Simulation summary

Experiment gives BN (F-43m) a bulk modulus of 369 GPa (cubic). According to rev-vdW-DF2, c-BN has a bulk modulus of 378 GPa.